Simulation summary

## CrNaGeS₃ [P2₁/m]
r2SCAN+rVV10 results
net magnetization: 0.00 μ_B/atom

## PdNa₂F₅ [C2/m]
r2SCAN results
net magnetization: 0.00 μ_B/atom

## Co₄Y₃Ge₄ [Immm]
r2SCAN results
net magnetization: 0.00 μ_B/atom

## ZnCuCoLa₂ [P2₁/m]
r2SCAN results
net magnetization: 0.00 μ_B/atom

## PuBi₂TlO₈ [C2/m]
r2SCAN results
net magnetization: 0.00 μ_B/atom

## Np₃ZnTl₂O₁₂ [C2/m]
r2SCAN results
net magnetization: 0.06 μ_B/atom

## Rh₂La₅Sb [I4/mcm]
r2SCAN results
net magnetization: 0.07 μ_B/atom

## nickel(III) phosphate [Pna2₁]
r2SCAN+U results
net magnetization: 0.00 μ_B/atom

## KO3 [I4/mcm]
r2SCAN results
net magnetization: 0.00 μ_B/atom

## AlCuBa₂F₉ [P2₁]
r2SCAN+U results
net magnetization: 0.08 μ_B/atom

## Ti₅Hf [Immm]
r2SCAN results
net magnetization: 0.00 μ_B/atom

## AlIn₂Ti₃ [P4/mmm]
r2SCAN results
net magnetization: 0.00 μ_B/atom

## PtIrBa₃ [R3̄m]
r2SCAN+rVV10 results
net magnetization: 0.12 μ_B/atom

## Co₂Ba₄Se₄I₅ [I4/m]
r2SCAN+rVV10 results
net magnetization: 0.07 μ_B/atom

## CaRhPd [Imma]
r2SCAN results
net magnetization: 0.07 μ_B/atom

## In₃Nb₂Ti₄ [C2/m]
r2SCAN results
net magnetization: 0.00 μ_B/atom

## RuMnKO₆ [P312]
r2SCAN results
net magnetization: 0.00 μ_B/atom

## CrV₂As₄ [C2/m]
r2SCAN results
net magnetization: 0.58 μ_B/atom

## Pu₂ThCs₃Se₆ [C2/m]
r2SCAN+rVV10 results
net magnetization: 0.92 μ_B/atom

## K2Cu2VTe4 [C222]
r2SCAN+rVV10 results
net magnetization: 0.11 μ_B/atom

## SbP₄O₁₂ [P2₁]
r2SCAN results
net magnetization: 0.06 μ_B/atom

## MnSbS₃ [Pnma]
r2SCAN+rVV10 results
net magnetization: 0.00 μ_B/atom

## Hf3VGa2N2 [P3m1]
r2SCAN results
net magnetization: 0.00 μ_B/atom

## Ir₇Mn₄Ge₆ [Im3̄m]
r2SCAN results
net magnetization: 1.09 μ_B/atom